First-principles data

| crystal | system | method | remark | ΔE_ads before reaction (negative if bound) [eV] | overall reaction energy, from the separated reactants to the product [eV] |
|---|---|---|---|---|---|
| clean strained Si(001)-(2×1), ε∥ = −3.0% | reaction AsH3(g) → AsH2* + H* (dissociative adsorption) at the two atoms of one dimer (bare Si and bare Si), 2.22 nm² slab cell | HSE06-D3(BJ)//r2SCAN+rVV10 | not checked against measurements | -1.25 | -2.56 |